## Mg$_{2}$AuAl$_{3}$ [#166]
DFT (LDA) results
density of states within about 0.2 eV of the Fermi level: 0.404 states/eV per atom